Computed values

Cu$_2$AgI$_4$ (#111) (-1.2% biaxial strain in the (001) plane) was studied in DFT (PBEsol), where its strain energy per atom equals 0.868 meV per atom and its average of the two in-plane principal stresses (tension taken as positive) equals -0.354 GPa.
Within PBEsol+DMFT, dicalcium cuprate (#71) (-3% uniaxial strain along [100], other dimensions held) is found to have a largest lasting magnetic moment of any d shell in the paramagnetic regime of 0.750 Bohr magnetons and a largest instantaneous d-shell moment m$_{inst}$ of 0.905 Bohr magnetons.
Al$_2$GaInSb$_4$ (#115) (at 3 GPa) was studied in PBEsol+D3 (remark: without LO-TO splitting), where its highest Γ-point phonon frequency equals 351 cm⁻¹.
Within hybrid DFT (HSE06), Sn$_2$CdI$_6$ (#12) (+0.5% uniaxial strain along [100]) is found to have a theoretical minimum direct energy gap of 2.572 eV.
ZnTiZrN (#10) was studied in optPBE-vdW, where its formation energy per atom equals -1.0 eV/atom.
Within DFT-LDA, AuCo$_2$Fe$_2$Ti (#44) (+1% biaxial strain in the (001) plane) (remark: doubtful) is found to have a density of states within about 0.2 eV of the Fermi energy of 0.850 states/eV per atom, a spin polarisation in the vicinity of the Fermi level of -40.86 % and a largest local magnetic moment (spin contribution) of 2.231 Bohr magnetons.
Na$_3$AsSe$_4$ (#217) (on the lattice of Na3PSe4) was studied in DFT (PBEsol), where its theoretical minimum direct energy gap equals 0.312 eV.
AuBa$_2$P (#160) was studied in DFT (PBEsol), where its formation energy per atom equals -0.8 eV/atom.
Within MACE-MPA-0 (machine-learned potential), SrBiSbSnO$_6$ (#146) (remark: doubtful: the cell is unstable against strain in DFT) is found to have a bulk modulus K of 29 GPa.
Pb$_4$Ge$_2$SeTe$_5$ (#156) was studied in DFT (r2SCAN), where its theoretical minimum direct energy gap equals 1.041 eV.
Within hybrid DFT (HSE06), PdPt$_2$NiV$_2$ (#25) is found to have a theoretical VBM–CBM gap of 0.0 eV.
Within DFT (PBEsol), Ag$_2$Mo (#166) is found to have a frequency of the lowest Γ-point optical mode (negative values denote imaginary frequencies) of 66.32 cm⁻¹.